DFT results

Crystal	Space group	System	experiment	Functional	Remark	Result
ordered Hg0.375Zn0.625Te	Cm	point defect Cu_Zn (site 3 of 4), 1-in-10 replacement	-	TM	doubtful: it includes the strain energy of another functional's geometry	substitution energy E_sub 1.0 eV
TiTaNbRh	F-43m	-	-	DFT-PBEsol	-	density of electronic states g(E) within roughly 0.2 eV on either side of the Fermi level 0.859 states/eV per atom; Fermi-surface average of v_F 3.081 10⁵ m/s; isotropic shear modulus μ (Hill approximation) 79.15 GPa; Hill Young's modulus E_H 210.4 GPa; stiffness matrix element C11 340.8 GPa; stiffness matrix element C12 137.6 GPa
LaYPt2	Amm2	Ca substituting for La, 1 in 6	-	optB88-vdW	doubtful: it includes the strain energy of another functional's geometry	substitution energy E_sub 0.3 eV
Na2CuN	P4/mmm	-	-	vdW-DF-cx	doubtful: it includes the strain energy of another functional's geometry	energy of mixing ΔE_mix (reference states: Cu3N and Na3N, both in space group Pm-3m) -180.5 meV atom⁻¹
Cu2PS4(101) slab	I-42m	13.8 Å thick	-	DFT-r2SCAN	-	density of electronic states g(E) within roughly 0.2 eV on either side of the Fermi level 0.880 states/eV per atom
HfNbCoSi2(010) slab	C2/m	3.8 Å thick	-	DFT-r2SCAN	-	surface energy σ 2.6 J/m²
GdCuIn(10-10) slab	P-62m	12.8 Å thick	-	DFT-PBEsol	-	surface energy σ 1.4 J/m²
Sc2Sn3Bi	I41/amd	neutral point defect Sc_i, 24 atoms/cell	-	HISS	-	density of electronic states g(E) within roughly 0.4 eV on either side of the Fermi level 0.376 states/eV per atom
Ca2SnO4	Imma	In substituting for Sn, 1 in 4	undoped Ca2SnO4 (Pbam): band gap 5.05 eV	DFT-PBEsol	doubtful: the moment doesn't fit the electron count, so bands are partly filled on this k-mesh	calculated largest spacing between adjacent energy levels near the Fermi level 2.273 eV; calculated energy gap between occupied and unoccupied states 0.000 eV
ordered Bi2S2.5Se0.5	C2/m	-	-	MS1	-	calculated band-gap energy 0.7 eV
EuGe2-type barium disilicide	-	point defect Ta_Ba, Ta doping level: 11.1%	-	DFT-r2SCAN	-	density of electronic states g(E) within roughly 0.4 eV on either side of the Fermi level 0.407 states/eV per atom
Sc10Ga3Bi3	P-62m	neutral Bi-on-Ga antisite, 32-atom cell, from the pure elements	-	SOGGA	doubtful: it includes the strain energy of another functional's geometry	defect formation energy -0.5 eV
In4AlAsSb4	Imm2	-	-	SevenNet-0+D3(BJ) (machine-learned potential)	-	cell volume per atom 33 Å3/atom
Li2O	Pnma	-	-	DFT-PBEsol	-	cell parameter a 5.066 Å; lattice parameter b 3.093 Å; cell parameter along the c axis 5.835 Å
Hg3SSe2	Cmc21	-	-	DFT-PBEsol	-	lowest zone-center optical phonon frequency (negative if imaginary) 21.26 1/cm
ordered In0.875Al0.125As	Pmm2	neutral point defect V_In (site 4 of 5), 32-site supercell, all Δμ = 0 relative to the elemental phases	-	SCAN+rVV10	doubtful: it includes the strain energy of another functional's geometry	defect formation energy 3.7 eV
Rb2LaOsO6	Fm-3m	(110) surface, 6.0 Å film	-	HSE12s	-	work function φ 3.8 eV
Pt2Ag	P-3m1	(10-10) surface, 11.9 Å film	-	r2SCAN+SOC	-	density of electronic states g(E) within roughly 0.2 eV on either side of the Fermi level 0.899 states/eV per atom
TaPd3(001) slab	P21/m	9.0 Å thick	-	TM	-	work function φ 4.9 eV
ZnGeTe	P3m1	-	-	DFT-r2SCAN	-	density of electronic states g(E) within roughly 0.4 eV on either side of the Fermi level 0.358 states/eV per atom
Pt3TeS5	Cm	-	-	TM	-	density of electronic states g(E) within roughly 0.4 eV on either side of the Fermi level 0.170 states/eV per atom
MgHf2C	R-3m	point defect B_C, 1-in-13 replacement	-	DFT-HSE06	doubtful	substitution energy E_sub 0.9 eV
NbB2	P-3m1	Ge substituting for Nb, 1 in 18	-	DFT-r2SCAN	-	cell parameter a 3.098 Å; cell parameter along the c axis 3.355 Å; average bond length at the dopant site (12 nearest neighbors) 2.458 Å; atomic volume change ΔΩ/Ω_0 0.680 %
ordered Ba0.25Ca0.75Al2	P3m1	-	-	DFT-r2SCAN	-	cell parameter a 5.779 Å; cell parameter along the c axis 9.306 Å
Ga2AlNAs2	Cm	-	-	DFT-r2SCAN	-	cell volume per atom 18 Å3/atom
K3BP2	C2/c	(110) surface, 18.5 Å film	-	r2SCAN+D3(BJ)	doubtful: it includes the strain energy of another functional's geometry	surface energy σ 0.4 J/m²
Pd2InSb	P-6m2	-	-	DFT-HSE06	-	density of electronic states g(E) within roughly 0.4 eV on either side of the Fermi level 0.405 states/eV per atom
Ga2AlAs3	P31m	-	-	DFT (LDA)	-	direction-averaged hole mass m_h (harmonic mean) 0.123 m0
GeSi2C3	Cm	point defect B_Si (3-fold site), 1-in-12 replacement	-	vdW-DF3-opt2	doubtful: it includes the strain energy of another functional's geometry	substitution energy E_sub 0.9 eV
Ca2BiS	R-3m	point defect P_S, 1-in-7 replacement	-	DFT-PBEsol	-	substitution energy E_sub 1.5 eV
Ta3Pt4(110) slab	I4/mmm	11.9 Å thick	-	WC	doubtful: it includes the strain energy of another functional's geometry	surface energy σ 2.2 J/m²
LaPdCuSn2	P21/m	-	-	DFT-r2SCAN	-	cell volume per atom 22 Å3/atom